Calculated properties

HSE06 gives Mg2Ge2PN3 (space group C2) (remark: doubtful: it includes the strain energy of another functional's geometry) a MgGeP2–MgGeN2 mixing energy (I-42d endmembers as reference) of 143.5 meV atom⁻¹.